DFT results

Formula & Space group & Method & Volume [Å³ per atom] \\
\hline
Mn2AlO6 & P-31m, no. 162 & PBEsol & 8.9 \\